DFT results

Formula, Space group, System, Functional, Remark, Result
NbWO4, Pm, -, vdW-DF2, doubtful: the cell and its end members may not have kept one structure, ΔH_mix relative to NbO2 (R3m) and WO2 (R3m) -6.114 meV atom⁻¹
CsAuPbTe2, Cmme, -, SevenNet-0 (machine-learned potential), -, ΔEf -0.60 eV atom⁻¹
L12 ZrPt3, Pm-3m, -, PET-OMat-S (machine-learned potential), without LO-TO splitting, maximum zone-center phonon frequency (no LO-TO splitting) 165 cm⁻¹
RuAlO4, P21/c, -, HSE12s, doubtful, atomic volume 9.5 Å³ per atom
Ti2S2SeTe, P3m1, -, rev-vdW-DF2, without LO-TO splitting, maximum zone-center phonon frequency (no LO-TO splitting) 360 cm⁻¹
RbGaH4, F-43m, -, PBEsol, -, calculated VBM–CBM gap 4.54 eV
MgNa2SiSe4, I-42m, -, r2SCAN, -, ΔEf -1.05 eV atom⁻¹
Y3Sc2Al2N7, R-3m, -, PBE0, -, calculated minimum direct energy gap 2.574 eV
Cu2ZnPbSe4, I-4, at 2 GPa, PET-OMat-S (machine-learned potential), -, lowest zone-center optical phonon frequency (negative if imaginary) 55.56 cm⁻¹
Cd5Cu, Pmmm, -, HSE06, -, atomic volume 20.1 Å³ per atom
HfZr2ScGa4Sb4, Imm2, -, rSCAN, doubtful: it includes the strain energy of another functional's geometry, ΔH_mix relative to HfSc3Ga4Sb4 (I4mm) and HfZr3Ga4Sb4 (I4mm) 11.11 meV atom⁻¹
TaWNiCu, Pmmm, -, HSE06, -, N(E) within ~0.2 eV of EF 0.542 states/eV per atom; Fermi velocity averaged over the Fermi surface 4.950 10⁵ m/s; G_Hill 75.16 GPa; Young's modulus E in the Hill approximation 203.1 GPa; VRH Poisson's ratio 0.351; aggregate compressional wave velocity VP 4.745 km s⁻¹
Li3TaO4 (lithium orthotantalate), C2/m, -3% biaxial strain in the (001) plane, PBEsol, -, "lowest zone-center optical phonon frequency (negative if imaginary) 130.1 cm⁻¹; lattice thermal conductivity at 300 K, averaged over x, y and z 10.76 W/m·K; κl,avg (300 K, no isotope scattering) 10.81 W/m·K"
Sr2CuInO3Te, P4/nmm, -, MACE-MPA-0 (machine-learned potential), -, lowest zone-center optical phonon frequency (negative if imaginary) -94.42 cm⁻¹
TiSnPtS6, R3, -2.4% biaxial strain in the (0001) plane, HLE16, -, calculated VBM–CBM gap 0.89 eV
TiPtNiAl, F-43m, -, SCAN, -, N(E) within ~0.2 eV of EF 0.758 states/eV per atom; Fermi velocity averaged over the Fermi surface 3.218 10⁵ m/s
Y2ScInO, P4/mmm, -, HSE06, without LO-TO splitting, maximum zone-center phonon frequency (no LO-TO splitting) 390 cm⁻¹
hexagonal WSi2, P6222, "+1.6% uniaxial strain along [11-20], other dimensions held", r2SCAN, -, strain energy 4.730 meV atom⁻¹; uniaxial normal stress (compression negative) 6.939 GPa
RhClI2, C2/m, -, HSE06+D3, -, mean interatomic distance between iodine and its 2 nearest neighbouring atoms 2.633 Å
GeSi2C2Sn, P3m1, -, PET-OMat-S (machine-learned potential), -, ΔEf 0.47 eV atom⁻¹
BaYF5, P4/mmm, -2.25% biaxial strain in the (001) plane, r2SCAN, -, atomic volume 13.7 Å³ per atom
Lu3AlC2F4, Cm, -, optB88-vdW, -, average electron effective mass 0.69 m_0
MoNb, Fd-3m, on the lattice of TaNb, LDA, doubtful, Fermi velocity averaged over the Fermi surface 6.770 10⁵ m/s
CaPdO3, P63mc, -, r2SCAN, doubtful, average electron effective mass 3.04 m_0